At the r2SCAN+U, at 300 K with vibrations level, NiMgO₂ (R3̄m) shows an atomic volume at 300 K with phonon contributions (r2SCAN+U) of 9.35 Å³ per atom.
At the r2SCAN+U, at 300 K with vibrations level, MgTiB₂O₆ (R3̄) shows an atomic volume at 300 K with phonon contributions (r2SCAN+U) of 9.23 Å³ per atom.